Calculated properties

TiSi$_{2}$ (titanium disilicide) (space group Cmcm, #63), vacancy-mediated Pd diffusion, substituting for Si, with an Si vacancy partner, cell setting a < c < b / RPBE on r²SCAN geometries (remark: not checked against measurements) / solute–vacancy binding energy (positive = attractive): -0.19 eV
amorphous InGaZnO4 with 6.9 OH per nm², C atom (in C7H11NZr; bonded to 3 H and N; one of 2 alike) of the adsorbed product of the step O-H* + O-Zr(C5H5)(NMe2)2* → (O)2Zr(C5H5)(NMe2)* + HNMe2 (earlier: ZrCp(NMe2)3 binds at O-H and loses NMe2 as HNMe2), coverage 0.86 per nm² / HSE06 ΔSCF on r²SCAN+rVV10 geometries (remark: not checked against measurements; one small patch, and a learned potential made the glass; the surface is metastable, as it has a lower form; the product may have lower forms) / XPS chemical shift of C 1s relative to carbon bonded to 3 H and N in gaseous cyclopentadienyl tris(dimethylamino)zirconium: 0.11 eV
Cl-terminated Ge(110), neutral S atom on Ge's site, slab model with a 1.36 nm² lateral cell / HSE06-D3(BJ)//r²SCAN+rVV10 (remark: r2SCAN+rVV10 missed its lab check; includes the strain of a crowded layer) / surface segregation energy from the 6th atomic layer, negative if favorable: -0.68 eV / subsurface segregation energy from layer 6 to layer 3, negative if favored: -0.43 eV / segregation energy from the sixth atomic layer to the top atomic layer, with that site's Cl released to the gas as ½ Cl$_{2}$ (negative if favourable): -0.52 eV
gaseous HfCl2(OH), name: dichloro(hydroxo)hafnium / binary-encounter-Bethe (BEB) theory on G0W0 levels//ωB97X-D3(BJ) (remark: not checked against measurements) / total electron ionization cross section at 8 eV: 0.0697 Å² / total electron ionization cross section at 10 eV: 0.376 Å² / total electron ionization cross section at 12 eV: 0.657 Å² / total electron ionization cross section at 15 eV: 2.59 Å² / total electron ionization cross section at 20 eV: 5.83 Å² / total electron ionization cross section at 30 eV: 9.87 Å²
freestanding HfO$_{2}$ membrane with (010) faces and 6 cation layers, derived from the polar oIII polymorph (Pca2_1), polar axis c, 2×1 cell, bare, doped with 1 La for Hf and 1 interstitial H per 53 Å² cell, dopants in the middle layers / one-shot HSE06 on r²SCAN+rVV10 orbitals and geometries (remark: not checked against measurements; the k-mesh can miss a band edge) / I$_{P}$ at the higher-vacuum-level face (pre-doping): 8.25 eV / E$_{vac}$ − E$_{VBM}$ at the face with the lower vacuum level before doping: 8.93 eV / electron affinity at the face with the higher pre-doping vacuum level: 3.33 eV / electron affinity at the face with the lower vacuum level before doping: 4.02 eV / calculated band gap (counting any surface states): 4.9 eV
BN (boron nitride) (space group F$\bar{4}$3m, #216), C-C pair (C$_\text{B}$–C$_\text{B}$), charge -1, spin 1/2, about C1 symmetry, nucleus: B with 4 N at 1.49 to 1.59 Å, 2.81 Å from the atom with the most spin / r²SCAN on HSE06 geometries (remark: this charge is never the stable one; in a test radical the isotropic part was over 25% off the all-electron value) / isotropic hyperfine parameter a for ¹¹B: -9.67 MHz / b(¹¹B) (A∥ = a + 2b): 1.34 MHz
HfF$_{4}$ ($\bar{1}$11) surface, reaction HfCl3* + F* + HCl(g) → HfCl4* + HF(g) at a top Hf atom (originally bonded to 6 F), periodic surface cell, 1.78 nm² in area / RPBE//r²SCAN+rVV10 (remark: not checked against measurements; a state may be metastable) / reaction energy of ligand uptake: 0.94 eV
aqueous oxidation of the Si-B bond of SiH2(OH)-BH3⁻ (a cluster model of boron-doped silicon) by H2O2 with NH3, one-step oxidation mechanism, with 3 additional explicit waters, etchant as a preformed complex at 1 M / r²SCAN-D4/SMD//B3LYP-D4 (remark: this method missed its lab check) / Gibbs energy of activation at 25 °C taken as the largest increase from the reactants or any preceding minimum: 62.2 kJ/mol / log10(k$_{Eyring}$/s⁻¹) per bond at 25 °C with 1 mol/L pre-associated etchant: 1.9
lone Na adatom on a suspended 1H-MoS$_{2}$ sheet, one layer thick, strained 6% in biaxial tension, with two nearest S vacancies on opposite surfaces / HSE06+rVV10 on r²SCAN+rVV10 geometries (remark: the same calculation in r2SCAN+rVV10 missed its lab check) / binding energy at the most stable site, relative to the free atom (positive = bound): 3.21 eV / energy at the most stable site relative to an adatom on the pristine sheet: -0.65 eV
Mo$_{2}$C (dimolybdenum carbide) (space group Pbcn, #60), O bound to the Mo vacancy, O coordination: 5 Mo + 2 C, incl. E$_{f}$ of the Mo vacancy, μ_O from O$_{2}$(g), μ_Mo from elemental Mo / PBEsol on rescaled r²SCAN geometries (remark: not checked against measurements; a lower form may have been missed) / heat of solution without zero-point correction: 1.29 eV / solution energy including r2SCAN zero-point energy: 1.32 eV
the reaction CH3OH* → CH3O* + H* on Mo(321) precovered with 2.4 (Cp) per nm², 1.67 nm² cell / RPBE//rev-vdW-DF2 (remark: not checked against measurements; the layer has a lower arrangement that the search missed) / reaction energy for separately adsorbed reactants and products: -1.49 eV
interstitial O near the interfaces of HfO$_{2}$ on an interfacial SiO$_{2}$ layer on Si(110), SiO$_{2}$ on the top face of Si(110), in the amorphous SiO$_{2}$ 0.7 Å from interface 1, 2-fold Si-coordinated at charge 0, 2-fold at charge -2 / HSE06 (remark: one site in one model; its rebonding leaves an atom further out short of a bond; its depth differs with its charge) / net spin moment of the cell at charge -1: 1 μ_B / d$_{min}$ of the O atom (bond to Si, q = -1): 1.651 angstrom / IAO charge on the oxygen atom (q = -1): -0.95 e / largest atomic Hirshfeld spin population, on Si, charge state -1: 0.29 μ_B
TDMAT adsorbate on the otherwise clean Pt(111) surface, non-dissociative adsorption, θ = 0.94 nm⁻² / vdW-DF2 (remark: the same calculation in r2SCAN+rVV10 missed its lab check) / ΔE$_{ads}$ (negative means binding): -1.74 eV
HfO$_{2}$ on (001) silicon, added F atom (bonded to 1 Si at 1.67 Å and 1 Hf at 2.66 Å with an angle of 119°; 0.5 Å into the amorphous HfO2 from the interface) at an O vacancy with added F (charge +1; 0.5 Å into the amorphous HfO2 from the interface) in a stack / HSE06 (remark: one small model of the interface) / F IAO charge (ground state): -0.53 e
gas-phase dissociative ionization e⁻ + TiCl2(NEtMe) → TiCl2 + NEtMe⁺ (rearranged) + 2 e⁻ / CCSD(T)//ωB97X-D3(BJ) (remark: not checked against measurements) / thermochemical threshold at 0 K: 8.92 eV
α-cristobalite SiO$_{2}$(101) surface with 4.9 single silanol groups per nm², band of the O-H stretch of OH bonded to Hf (one mode per cell) at the reacting site after the step Hf-O-H* + Zr(NMe2)4 → Hf-O-Zr(NMe2)3* + HNMe2 (earlier: HfCl4 binds at O-H and loses Cl as HCl, then H2O replaces the grafted group's Cl with OH, releasing HCl (three times)), computational cell 1.6 nm² in area / r²SCAN+rVV10 (remark: the product may have lower forms) / ⟨d⟩ of the stretching bonds: 0.958 angstrom / Cartesian interatomic force constant along the bond: 51.3 eV/Å²